Crystal & Symmetry & System & Method & Remark & Result \\
\hline
K2AcYSe4 (potassium actinium yttrium selenide) & P2/m & - & MACE-MPA-0 (machine-learned potential) & - & lowest zone-centre optic mode frequency (negative when imaginary) 55.62 cm⁻¹ \\
Rb2HSeI & P2_1/m & - & r2SCAN meta-GGA & without LO-TO splitting & highest-frequency Γ mode without LO–TO splitting 2368 cm⁻¹ \\
Mg2Hg2Se3Te & R3m & +1% biaxial strain in the (11-20) plane & r2SCAN meta-GGA & - & energy relative to the unstrained structure 1.331 meV per atom; mean in-plane normal stress in the tension-positive convention 0.720 GPa \\
SrHfV2O8 (strontium hafnium vanadium oxide) & C2/m & - & DFT (PBEsol) & - & volume per atom 15.2 Å³ per atom \\